First-principles data

interfacial O vacancy in the SiO₂/Si(001) model 2, 5.0 Å into the amorphous SiO2 from interface 1, total charge +1, reaction: Si-H-Si → Si-Si + H on a nearby anion
functional: HISS
remark: one path at one site in one model; not checked against measurements
Ea (forward): 2.67 eV

gaseous RuMeF3, name: trifluoro(methyl)ruthenium
functional: ωB97M-V//ωB97X-D3(BJ)
remark: a ground state's spin is unsure; spin-contaminated; lacks the spin-orbit correction
energy change on relaxation and rearrangement of the cation after vertical ionization: -0.63 eV

hydrogen interstitial (H_i) in a-In-Ga-Zn-O with In:Ga:Zn = 4:1:1, 174-atom sample no. 2
functional: r2SCAN + transition-state theory
remark: a learned potential made the glass; not checked against measurements
proton diffusivity relative to that of the deuteron at 100 °C: 3.9
proton diffusivity relative to that of the deuteron at 200 °C: 2.6
proton diffusivity relative to that of the deuteron at 300 °C: 2.1
proton diffusivity relative to that of the deuteron at 400 °C: 1.8

[RuF₃(H₂O)₃]⁺(aq), octahedral, triplet
functional: ωB97M-V/SMD//B3LYP-D4 with no outer waters
E_HOMO: -11.339 eV
lowest unoccupied molecular orbital (LUMO) energy (state may be diffuse): -2.314 eV
continuum solvation energy: -430.0 kJ mol⁻¹
dipole moment μ about the centre of mass: 10.59 D

gas-phase reaction BCl(NMe2)2 → BCl(NMe2) + NMe2
functional: a collision-limit estimate on ωB97M-V//PBE0-D3(BJ)
remark: not checked against measurements
log10 of the upper limit to the high-pressure-limit rate constant (s⁻¹) at 200 °C: -31.8
log10 of the upper limit to the high-pressure-limit rate constant (s⁻¹) at 300 °C: -22.7
log10 of the upper limit to the high-pressure-limit rate constant (s⁻¹) at 400 °C: -16.3

electron-induced ion-pair dissociation of gaseous InCl₂(OSiH₃) into the InCl₂⁻ anion and a rearranged SiH₃O⁺ cation
functional: PBE0-D3(BJ)//ωB97X-D3(BJ)
remark: not checked against measurements
thermochemical threshold at 0 K: 6.53 eV

(100)-oriented Si₀.₅Ge₀.₅ with a 2×1 surface whose dimer atoms each carry one Cl, etch step (*Si)GeCl3 → *SiCl + GeCl2(g) (GeCl2 leaving; once the site has reacted with 2 HCl), at the Ge that starts bonded to Cl at 2.15, Cl at 2.16, Cl at 2.16 and Si at 2.45 Å, whose 2.16 Å bond breaks, whose 2.45 Å bond breaks, 1.22 nm² cell
functional: HSE06-D3(BJ)//r2SCAN+rVV10
remark: r2SCAN+rVV10 missed its lab check on desorption; includes the strain of a crowded layer; may include the relief of strain in an etched pit; one random arrangement of the alloy
energy change on reaction to the separated products: 0.33 eV
energy required to desorb the volatile reaction product: 0.49 eV

isolated neutral Ge–Rh atom pair, lowest electronic state found, relative to the separate atoms
functional: scalar-relativistic Hartree-Fock
remark: not checked against measurements
pair interaction energy at an interatomic distance of 0.7 Å: 656.3 eV
pair interaction energy at an interatomic distance of 0.8 Å: 400.7 eV
pair interaction energy at an interatomic distance of 0.9 Å: 252.3 eV
pair interaction energy at an interatomic distance of 1 Å: 160.6 eV
pair interaction energy at an interatomic distance of 1.1 Å: 102.8 eV
pair interaction energy at an interatomic distance of 1.2 Å: 64.39 eV

amorphous InGaZnO4, reaction In-O + H2O → In-OH + H-O of one molecule with one In-O bond, at one 2.12 Å bond picked for a low transition state, with the attacked In bonded to 6 O, and the leaving O to 1 Zn and 2 In at angles of 116° and 138° to the bond, in the product
functional: r2SCAN+rVV10
remark: a learned potential made the glass; other bonds change too; the attacked bond doesn't fully break
QTAIM charge of the attacked In center: 1.97 e
Bader charge on the leaving O atom: -1.30 e
net Bader charge on the reacting molecule's O: -1.28 e
Bader effective charge of the H atom that undergoes transfer: 0.63 e

bare α-Al2O3(0001), surface O atom (bonded to 2 Al, and to Si of the adsorbate; 0.2 Å above the adsorbate-free surface's top heavy atom) beside reacted Si2H6 (split into H5Si2 (on O) and H (on Al)), coverage 0.73 per nm²
functional: PBEsol ΔSCF on r2SCAN+rVV10 geometries
remark: its lab check passed, but had no case like this; other products may be lower
oxygen 1s ionisation energy referred to the adsorbate-free surface's vacuum level after calibration against a single measured line: 537.22 eV
O 1s relative binding energy (substrate line set to zero): 1.76 eV

aqueous cleavage of the Si-C bond of Si(OH)3-CH2OH (a cluster model of a low-k film, as made or after a plasma) by HF, 3 further explicit waters, etchant at 1 mol/L, associative path
functional: r2SCAN-D4/SMD//B3LYP-D4
remark: this method missed its lab check
ΔG of the reactant complex vs. separated reactants (25 °C): 7.8 kJ mol⁻¹
ΔG_TS1 vs. isolated reactants (Si–F bond making plus 3 H transfers, T = 25 °C): 49.9 kJ mol⁻¹
ΔG of the adduct intermediate with respect to the separate reactants at 25 °C: 14.2 kJ mol⁻¹
ΔG‡ of TS2 for Si–C cleavage with 4 H transfers at 25 °C, measured from the separated reactants: 131.5 kJ mol⁻¹
G_rel of the product complex (25 °C, reference: infinitely separated reactants): -122.8 kJ mol⁻¹

a-SiO₂ (4.1 OH/nm²), band of the antisymmetric C-H stretch of CH3 bonded to Si (4 modes per cell) at the reacting site before the step O-H* + O-SiMe2(NMe2)* → (O)2SiMe2* + HNMe2 (earlier: SiMe2(NMe2)2 binds at O-H and loses NMe2 as HNMe2), 1.5 nm² cell
functional: rev-vdW-DF2
remark: one small patch, and a learned potential made the glass
average length of the bonds undergoing the stretching vibration: 1.102 Å

breaking of the Si–O bond in the SiO₂ model compound Si(OH)₃-OSiH₃ by ethanoic acid under aqueous conditions, 3 further explicit waters, etchant at 1 mol/L, associative path
functional: ωB97M-V/SMD//B3LYP-D4
remark: this method missed its lab check; in ωB97M-V/SMD it lies below a neighboring minimum, so is no barrier from that side
free-energy change from the separated reactants to the second transition state (Si–O bond scission accompanied by hydrogen transfer) at 25 °C: 71.9 kJ mol⁻¹

B–F bond cleavage in [B(OH)F₂–F]⁻ via acid hydrolysis with aqueous H₃O⁺, 3 further explicit waters, etchant at 1 mol/L, dissociative path
functional: ωB97M-V/SMD//B3LYP-D4
remark: this method missed its lab check
Eel(reactant complex) − Eel(separated reactants): -52.9 kJ mol⁻¹
electronic energy of the first transition state relative to the separated reactants (B-F breaks and H transfer): 14.6 kJ/mol
electronic energy of the intermediate relative to the separated reactants (with the bond broken and nothing in its place): 14.1 kJ/mol
electronic energy of the product complex relative to the isolated reactants: -29.2 kJ mol⁻¹

elementary step *Al(CH₃)₃ + *RhCl(CO)₂ → *Al(CH₃)₃Cl + *Rh(CO)₂ on the Rh(111) surface
functional: rev-vdW-DF2
remark: this method missed its lab check; only an estimate, as no saddle converged; the top lies below the separated reactants or products
activation barrier with respect to the separately adsorbed reactants: 0.87 eV

m-HfO₂(010) between two W(110) contacts (5.6 extra O/nm²), Hf atom (bonded to 5 O at 2.02 to 2.13 Å and 1 N at 2.13 Å; bonded to the added N; 2.9 Å into the monoclinic HfO2(010) from the electrode's outer plane) at N on O's site (1.7 Å into the monoclinic HfO2(010) from the electrode's outer plane) in a stack
functional: r2SCAN meta-GGA
remark: one small model of the interface
ground-state net Bader charge on the hafnium atom: 2.65 e
electron gain Δn at the core-hole site (bands within ~1 eV of EF): 0.36

bare Mo(110), Mo(C6H6)2 adsorbed on a full inhibitor layer of bis(dimethylamino)dimethylsilane (bound by SiMe2(NMe2)2 → SiC6H17N2* + ½ H2; 2.0 per nm²), less one molecule per cell,, 1.54 nm² cell
functional: optB88-vdW//r2SCAN+rVV10
remark: not checked against measurements; a structure isn't fully relaxed; its electronic state is in doubt; the inhibitors move aside, over an unknown barrier
adsorption energy of the intact molecule, negative when bound: -2.42 eV

amorphous 1:1:2 indium-gallium-zinc oxide, Zn atom (neighbours O at 1.95, 1.98 and 2.11 Å; nearest metal Zn at 2.73 Å; 2.84 Å from the defect) with the most spin in its sphere at an O vacancy holding one H (charge 0; as H on metal; the missing O was bonded to 1 Ga and 2 Zn; nearest metals Ga at 1.8 Å, Zn at 2.1 Å, Zn at 2.7 Å, Zn at 2.8 Å and Zn at 3.7 Å)
functional: HSE06 on r2SCAN geometries
remark: a learned potential made the glass; it may ionize in a larger cell; this form is never the stable one in HSE06
s-projected atomic spin population (PAW sphere): 0.100 electrons
p component of the local spin magnetization in the PAW sphere: 0.052 electrons
spin-up minus spin-down d occupation in the atom's PAW sphere: 0.001 electrons

Al3Sc in Pm-3m, P migration by the interstitial mechanism
functional: RPBE + harmonic transition-state theory on rescaled r2SCAN geometries and vibrations
remark: not checked against measurements; most of the impurity would be trapped at vacancies, so a measured diffusivity would be lower
common logarithm of the diffusion constant in m² s⁻¹ at 100 °C: -27.6
common logarithm of the diffusion constant in m² s⁻¹ at 400 °C: -18.2
common logarithm of the diffusion constant in m² s⁻¹ at 800 °C: -13.9
diffusion activation energy Q (from the slope of the Arrhenius plot at 400 °C): 1.55 eV
log10 of the diffusion pre-exponential factor D0 (m²/s) at 400 °C: -6.6

SiH₄* → SiH₃* + H* on Si-terminated C54-TiSi₂(111) with 7.3 Cl/nm² preadsorbed, 1.36 nm² cell
functional: optB88-vdW//rev-vdW-DF2
remark: not checked against measurements; the surface itself rearranges; the layer rearranges into a lower form than its reference; an adsorbed state may be short-lived; the layer has a lower arrangement that the search missed; may include a further rebuilding of the surface
reaction energy with each species adsorbed separately: -0.51 eV

single Cu adatom on Ru(0001) with Sb in a quarter of its top layer
functional: GGA-PBEsol
remark: the added element's arrangement is assumed
closest Ru separation at the diffusion saddle point (lowest-barrier hop): 2.35 Å
height above the topmost atom of the clean surface at the saddle point of the lowest-barrier hop: 1.68 Å
Bader charge at the saddle point of the lowest-barrier hop: 0.04 e
adatom spin moment magnitude (Hirshfeld) at the lowest-barrier hopping saddle point: 0.00 μB

amorphous 1:1:4 indium-gallium-zinc oxide, Zn atom (neighbours O at 1.93, 1.96 and 1.97 Å; H at 1.80 Å; nearest metal Zn at 2.88 Å; 1.8 Å from the defect) at an O vacancy holding two H (charge +1; as two H on metals; the missing O was bonded to 1 In and 3 Zn; nearest metals Zn at 1.8 Å, Zn at 1.9 Å, Zn at 2.1 Å, In at 2.6 Å and Ga at 3.2 Å)
functional: LAK on r2SCAN geometries
remark: a learned potential made the glass; this form is never the stable one in HSE06
s-projected atomic spin population (PAW sphere): 0.004 electrons
p component of the local spin magnetization in the PAW sphere: 0.015 electrons
spin-up minus spin-down d occupation in the atom's PAW sphere: 0.017 electrons

CoSi₂(111) (bare, Si-Co-Si termination), Cl atom (in Cl3Hf; bonded to Hf, and to Si of the surface; one of 2 alike) of reacted HfCl4 (split into Cl3Hf (on Co and Si) and Cl (on Co and Si)), coverage 0.91 per nm²
functional: PBEsol ΔSCF on r2SCAN+rVV10 geometries
remark: its lab check passed, but had no case like this; other products may be lower
EB(Cl 2p3/2) (EF = 0, calibrated to one experimental line): 198.85 eV

gaseous CoO(OH)⁺, quartet, cation of: hydroxooxocobalt
functional: ωB97X-D3(BJ)
remark: a ground state's spin is unsure
Hirshfeld atomic charge of Co: 0.97 e
Hirshfeld charge on the terminal O atom bonded to the central Co: -0.06 e
net Hirshfeld charge of the hydroxide ligand: 0.08 e
Hirshfeld ρs(Co): 2.94
Hirshfeld spin density on the terminal O of the central Co atom: -0.49
Hirshfeld fragment spin population ρ_spin of the hydroxo ligand: 0.55